reaction Ru(CH2CHCHCH2)(PhEt)* + O* → Ru(cyclo[C(CHCH3)CHCHCHCHCH])(CH2CHCHCH2)* + OH* on Ru(0001), PhEt: ethylbenzene
functional: optB88-vdW//rev-vdW-DF2
remark: the same calculation in rev-vdW-DF2 missed its lab check; the barrier may be too low, as DFT didn't follow the whole path
reaction barrier referenced to the separately adsorbed reactants: 1.53 eV